Calculated properties

M'-gadolinium orthotantalate, Hf substituting for Ta, 25% Hf by HSE06 → calculated largest gap near EF 4.772 eV, total magnetic moment per cell 27 Bohr magnetons, largest single-site spin moment (m_max) 6.947 Bohr magnetons
Br6PoRb2 (space group I4/m), Cl substituting for Br (3-fold site), 1 in 24 by HSE06 → calculated largest gap near EF 3.550 eV, calculated energy gap between occupied and unoccupied states 3.550 eV
double perovskite La2NaO6Ru, Mg substituting for Na, 1 in 4 by HISS (remark: not the ground state; doubtful) → calculated largest gap near EF 2.319 eV
rock-salt magnesium selenide, Mn substituting for Mg, 1 in 27 by HSE06 (remark: doubtful) → calculated largest gap near EF 2.485 eV, calculated energy gap between occupied and unoccupied states 2.485 eV [experimental value: undoped MgSe (zincblende, F-43m): band gap = 4.0 eV]